Computed values

- orthorhombic Ag2FeSnSe4(010) (Pmn21, No. 31), terminated by 2 Se, with 2 Ag beneath: r2SCAN+rVV10 average surface stress (f_xx + f_yy)/2 (positive in tension) 0.3 N/m
- monoclinic TeO2 (C2/c, No. 15), neutral Te vacancy, Te-rich limit: r2SCAN+rVV10 defect formation enthalpy ΔH_f 5.82 eV
- monoclinic As2Se3, Ge atom occupying an As lattice site, Wyckoff position 4e (0.37, 0.2, 0.76), at the chemical potential limit most favorable to the defect: r2SCAN+rVV10 with HSE06 band edges ΔE_f(q = +1) with the Fermi energy at the VBM 0.22 eV, ΔE_f(q = 0) with the Fermi energy at the VBM 0.92 eV, ΔE_f(q = -1) with the Fermi energy at the VBM 1.65 eV
- orthorhombic SrMgF4 (Cmc21, No. 36), Li atom occupying a Sr lattice site, at the chemical potential limit most favorable to the defect: r2SCAN with HSE06 band edges (remark: further charges may be stable) ΔE_f(q = +1) with the Fermi energy at the VBM 1.26 eV, ΔE_f(q = 0) with the Fermi energy at the VBM 0.98 eV, ΔE_f(q = -1) with the Fermi energy at the VBM 3.68 eV